When the layered hexagonal polymorph of Al₀.₇₅Sc₀.₂₅N (kept unbuckled) containing 4.17% magnesium in its cation sublattice and 4.17% oxygen in its anion sublattice (stress-free, Al₃₄Sc₁₂Mg₂N₄₆O₂ SQS supercell, one configuration) is calculated with DFT (PBEsol) (remark: the same calculation in HSE06 missed its lab check), the calculated electronic band gap (counting any defect levels) is 1.8 eV. When perovskite BaTiO3 with 7 Sn for Ti in 8 formula units (one quasi-random cell, stress-free, space group Pm-3m) is calculated with r2SCAN+rVV10 (remark: not checked against measurements), the calculated electronic band gap is 2.3 eV. When zincblende GaN with 41.7% Y cation substitution (stress-free, Ga₂₈Y₂₀N₄₈ SQS supercell, one configuration) is calculated with HSE06 on r2SCAN+rVV10 geometries (remark: this method missed its lab check), the calculated electronic band gap (counting any defect levels) is 2.8 eV. We ran optB86b-vdW on a parallel bilayer of HfS2 on H-MoTe2 in AbA BcA stacking (site letters run upward, cations lowercase and anions uppercase, layers constrained to equal in-plane lattice constants) (remark: not checked against measurements; rough, as the gap is nearly or fully closed) and found that its calculated electronic band gap is 0.0 eV. We ran hybrid DFT (HSE06) on Sr-Zr co-doped wurtzite AlN with 12.5% Sr and 12.5% Zr on the cation sites (stress-free, Al₃₆Sr₆Zr₆N₄₈ SQS supercell, one configuration) (remark: this method missed its lab check) and found that its calculated electronic band gap (counting any defect levels) is 2.3 eV. When rutile TiO2 with 3 Sn for Ti in 8 formula units (one quasi-random cell, stress-free, space group Imm2) is calculated with DD-PBE0 on r2SCAN+rVV10 geometries (remark: not checked against measurements; functionals give different space groups), the calculated electronic band gap is 3.4 eV. When the 180° domain wall on (11-20) in wurtzite ZnO (the armchair inversion boundary, at +3% biaxial strain across the polar axis) is calculated with HSE06 on r2SCAN+rVV10 geometries (remark: not checked against measurements; small changes of the gap are unreliable), the calculated electronic band gap (of a single domain, on the supercell's k-mesh) is 2.5 eV, the calculated electronic band gap (with the walls, on the supercell's k-mesh) is 2.5 eV, the VBM position relative to the single-domain VBM is 0.01 eV and the conduction band minimum relative to that of a single domain is 0.02 eV. When Zn-Zr co-doped wurtzite GaN with 16.7% Zn and 16.7% Zr on the cation sites (film orientation (0001), -2% biaxial strain, Ga₃₂Zn₈Zr₈N₄₈ simulation cell, one quasi-random structure) is calculated with HSE06 on r2SCAN+rVV10 geometries (remark: this method missed its lab check), the calculated electronic band gap (counting any defect levels) is 2.6 eV. We ran hybrid DFT (HSE06) on Sr-Hf co-doped wurtzite GaN with 4.17% Sr and 4.17% Hf on the cation sites (stress-free, Ga₄₄Sr₂Hf₂N₄₈ SQS supercell, one configuration) (remark: this method missed its lab check) and found that its calculated electronic band gap (counting any defect levels) is 2.9 eV. We ran HSE06 on r2SCAN+rVV10 geometries on anatase TiO2 with 2 Al for Ti and 2 interstitial Li in 8 formula units (lowest arrangement found, stress-free, space group P-4m2) (remark: not checked against measurements) and found that its calculated electronic band gap is 3.5 eV. We ran hybrid DFT (HSE06) on polar orthorhombic ZrO₂ whose cation sites are 6.25% Gd and 3.12% Ce, with 1.56% of the O sites vacant to compensate (stress-free, Zr₂₉Gd₂CeO₆₃ SQS supercell, one configuration) (remark: not checked against measurements; 4f levels left out) and found that its calculated electronic band gap (counting any defect levels) is 3.8 eV. We ran HSE06 on r2SCAN+rVV10 geometries on wurtzite AlN with 41.7% Sc on the cation sublattice, the Sc atoms filling neighboring basal planes in turn (stress-free Al₂₈Sc₂₀N₄₈ supercell, lowest-barrier unconstrained polarization reversal pathway found in 48 f.u.) and found that its calculated electronic band gap (at the transition state) is 3.7 eV. We ran hybrid DFT (HSE06) on monoclinic (P21/c) HfO2 with Y on 6.25% of the cation sites and compensating vacancies on 1.56% of the O sites (stress-free, one quasi-random Hf30Y2O63 cell) (remark: not checked against measurements) and found that its calculated electronic band gap (counting any defect levels) is 5.2 eV. We ran r2SCAN+rVV10 on the 180° domain wall on (010) in polar orthorhombic (Pca21) Hf₀.₅Zr₀.₅O₂ (with the tetragonal pattern reversed and the polar layers shifted by half a cell, cations ordered in planes that alternate along c, at +2% biaxial strain across the polar axis) (remark: not checked against measurements) and found that its calculated electronic band gap (of a single domain, on the supercell's k-mesh) is 4.5 eV, its calculated electronic band gap (with the walls, on the supercell's k-mesh) is 4.2 eV, its VBM position relative to the single-domain VBM is 0.11 eV and its conduction band minimum relative to that of a single domain is -0.15 eV. We ran DFT (PBEsol) on (La,Ta)-codoped Hf₀.₅Zr₀.₅O₂ in the non-polar Pbcn phase, with La on 3.12% and Ta on 3.12% of cation sites (stress-free, Hf₁₅Zr₁₅LaTaO₆₄ SQS supercell, one configuration) (remark: not checked against measurements) and found that its calculated electronic band gap (counting any defect levels) is 4.2 eV. When polar orthorhombic (Pca21) Hf0.5Zr0.5O2 with Lu on 12.5% of the cation sites and Nb on 12.5% of the cation sites (stress-free, one quasi-random Hf12Zr12Lu4Nb4O64 cell, uniform polarization reversal with the polar and spacer layers swapping roles) is calculated with HSE06 on r2SCAN+rVV10 geometries (remark: another path to the same state is lower), the calculated electronic band gap (at the transition state) is 5.0 eV. When wurtzite AlN with 50% Cr on the cation sublattice (stress-free, Al₂₄Cr₂₄N₄₈ SQS supercell, one configuration) is calculated with r2SCAN+rVV10 (remark: the same calculation in HSE06 missed its lab check; an electronic state is unsure), the calculated electronic band gap (counting any defect levels) is 0.0 eV. We ran HSE06 on r2SCAN+rVV10 geometries on ZrO₂ in the antipolar Pbca structure, dual-substituted on the cation sublattice with 12.5% Lu and 12.5% Ta (stress-free, Zr₂₄Lu₄Ta₄O₆₄ SQS supercell, one configuration) (remark: not checked against measurements) and found that its calculated electronic band gap (counting any defect levels) is 5.1 eV. We ran r2SCAN+rVV10 on Be-doped rock-salt MgO (6 Be replacing Mg in 16 formula units) (one special quasirandom structure, stress-free, space group P1) (remark: not checked against measurements; the rock-salt cell is probably only metastable; the rock-salt cell is far from its ideal form) and found that its calculated electronic band gap is 4.9 eV. We ran r2SCAN+rVV10 on Te-doped tetragonal Hf₀.₅Zr₀.₅O₂ (P42/nmc) with 12.5% of the cation sites substituted (stress-free, Hf₁₄Zr₁₄Te₄O₆₄ SQS supercell, one configuration) (remark: not checked against measurements; the tetragonal cell is distorted, and is tetragonal only on average) and found that its calculated electronic band gap (counting any defect levels) is 3.5 eV. We ran r2SCAN+rVV10 on zincblende ZnO with 4.17% Sr cation substitution (stress-free, Zn₄₆Sr₂O₄₈ SQS supercell, one configuration) (remark: the same calculation in HSE06 missed its lab check) and found that its calculated electronic band gap (counting any defect levels) is 1.2 eV. We ran hybrid DFT (HSE06) on Zn-Hf co-doped wurtzite Al₀.₇₅Sc₀.₂₅N with 2.08% Zn and 2.08% Hf on the cation sites (stress-free, Al₃₄Sc₁₂HfZnN₄₈ SQS supercell, one configuration) (remark: this method missed its lab check) and found that its calculated electronic band gap (counting any defect levels) is 4.6 eV. When polar orthorhombic (Pca21) Hf0.5Zr0.5O2 with Ce on 6.25% of the cation sites ((111) film at +2% biaxial strain, one quasi-random Hf15Zr15Ce2O64 cell, uniform polarization reversal with oxygen crossing the cation planes, through Pbcm) is calculated with HSE06 on r2SCAN+rVV10 geometries, the calculated electronic band gap (at the transition state) is 3.8 eV. We ran HSE06 on r2SCAN+rVV10 geometries on zincblende Al₀.₈₃Sc₀.₁₇N with 12.5% La cation substitution (stress-free, Al₃₄Sc₈La₆N₄₈ SQS supercell, one configuration) (remark: this method missed its lab check) and found that its calculated electronic band gap (counting any defect levels) is 3.4 eV.